initially bare HfN(100), after adsorbing 4.9 F per nm², 0.81 nm² cell / RPBE//r2SCAN+rVV10 (remark: r2SCAN+rVV10's magnetism here may be an artefact) / electron work function 4.90 eV / shift in work function (ΔΦ) caused by the surface modification 2.68 eV
O interstitial close to the Si(001)/Al₂O₃ interface, 0.6 Å into the Si from interface 2, the lower (001) face of Si against Al2O3, bonded to 2 Si at charge 0, bonded to 2 Al at charge -2 / HSE06 (remark: one site in one model; one charge is only metastable; not converged with the cell's size; its depth differs with its charge; this method missed its lab check) / 0/-1 CTL with respect to the VBM of Si 2.09 eV / (0/-1) charge transition level below the CBM of Si -0.97 eV / defect level (0/-1) above E_V of a-Al₂O₃ 5.52 eV / thermodynamic transition level (0/-1), energy below the conduction band minimum of amorphous Al₂O₃ -0.08 eV / 0/-2 CTL with respect to the VBM of Si 1.33 eV / (0/-2) charge transition level below the CBM of Si -0.20 eV
indium gallium zinc oxide (ZnInGaO₄) in R3m, As dopant on an O site, direction-averaged, 1×10²⁰ cm⁻³ neutral defects on Ga1Zn3-coordinated oxygen sites of the ordered structure, 1 unpaired spin each / PBEsol (partly with r2SCAN force constants) + T-matrix and Boltzmann transport (remark: the same calculation in r2SCAN missed its lab check; leaves out scattering by the defect's spin or reorientation; the real, disordered material conducts heat much less well; probably a little high, from the phonon mesh) / drop in κ_lat at T = 300 K 42 % / thermal resistivity increment ΔW (300 K) 32 m K/kW
(001) silicon with ZrO₂ over an interlayer of SiO₂, Zr atom (bonded to 6 O at 2.01 to 2.15 Å; bonded to the added O; 3.7 Å into the amorphous ZrO2 from the SiO2/ZrO2 interface nearest the channel's lower face) at interstitial O (charge -2; 3.2 Å into the amorphous ZrO2 from the SiO2/ZrO2 interface nearest the channel's lower face) in a stack / r2SCAN ΔSCF on HSE06 geometries (remark: atoms' shifts narrowly missed their lab check; one small model of the interface; includes a wider rearrangement of the stack; a final state kept from drawing electrons into an empty level) / Zr 3d core-level shift with respect to the mean binding energy in the interior of a-ZrO₂ without the defect -0.37 eV
tetragonal STO in I4/mcm, Os dopant on a Ti site, net spin moment: 3 μB for charge +1, 2 μB for charge 0 / r²SCAN (remark: depends on the cell's size; may include a distortion of the host itself; such energies were too low in their lab check) / vertical photoionization energy for electron emission from charge state 0 1.04 eV / vertical emission energy for radiative hole capture at charge state 0 1.27 eV
crystalline InGaZnO₄ (R3m) containing 4.9×10²⁰ cm⁻³ of substitutional W on 4% of the Ga positions, Ga and Zn on distinct layers, neutral supercell dopants, host r2SCAN lattice constants, 3m site symmetry, SOC neglected / TASK on r2SCAN geometries (remark: not checked against measurements; another form is close in energy, and other methods may prefer it) / shift of the valence band maximum on doping, referenced to the host atomic cores -0.021 eV / band-unfolding weight of the VBM state 96 % / W share of the VB edge 0.1 % / E_v(minority spin) − E_v(majority spin) 0.004 eV / CBM energy of the doped crystal relative to the pristine CBM, after alignment at the host cores -0.015 eV / Bloch spectral weight of the CB edge 99 %
rhodium aluminide (RhAl) in Pm3̄m, [111] tensile deformation with full transverse and shear relaxation / r²SCAN / separation of the rhodium–aluminum neighbours most extended by the load at 12.5% applied tensile strain 2.900 Å / separation of the rhodium–aluminum neighbours most extended by the load at 15% applied tensile strain 2.964 Å
clean InP(110), reaction Ga(C2H5)3(g) → Ga(C2H5)2* + C2H5* (dissociative adsorption; Ga(C2H5)2 goes to the P atom and C2H5 to the In atom) at two bonded surface atoms (bare In and bare P), 1.47 nm² cell / r2SCAN+rVV10 / new Ga-P bond length in the product 2.33 Å / new C-In bond length in the product 2.19 Å
t-phase HfO₂ (space group P42/nmc) with 6.25 cation% Al and 3.12 cation% Mo, σ = 0, single SQS configuration, Hf₂₉Al₂MoO₆₄ / r2SCAN+rVV10 (remark: this method missed its lab check; the tetragonal cell is distorted, and is tetragonal only on average) / ΔE relative to the polar Pca2_1 phase 17.8 meV per formula unit
HfZrO4 in Pc, Sc on Hf's site, polar orthorhombic phase, Hf and Zr in alternate (001) planes, charge +1, spin 1, about C1 symmetry, nucleus: O with 1 Hf at 2.03 Å, 1 Sc at 2.14 Å and 1 Zr at 2.15 Å, 2.65 Å from the atom with the most spin / PBEsol on HSE06 geometries (remark: a lower, rearranged state exists) / isotropic ¹⁷O HFCC -5.05 MHz / anisotropic ¹⁷O hyperfine coupling constant b (A∥ = a + 2b) -7.30 MHz / quadrupolar coupling constant χ of oxygen-17 -0.93 MHz / atomic spin population (Voronoi partitioning) 0.136 electrons
Mg3CdTe4 in P-43m, interstitial N, an ordered alloy, with the pure elements as reservoirs / r2SCAN+rVV10 with HSE06 band edges (remark: a lower state may be missing; not checked against measurements) / defect formation energy E^f for a mid-gap Fermi level 2.72 eV / thermodynamically stable charge state at E_F = E_VBM + E_g/2 -1 e
Fe in place of Hf at the 180° domain wall on (010) in polar orthorhombic (Pca21) Hf0.5Zr0.5O2, with the tetragonal pattern reversed and the polar layers in register, which is locally Pbca, cations ordered in planes that alternate along c, charge -1, defect at (0, 0, 0) of the non-polar parent's cell, one defect per 53 Å² of wall, wall moving with oxygen crossing the cation plane / r2SCAN+rVV10 (remark: not checked against measurements) / DW migration barrier, defect-free, same wall area 0.743 eV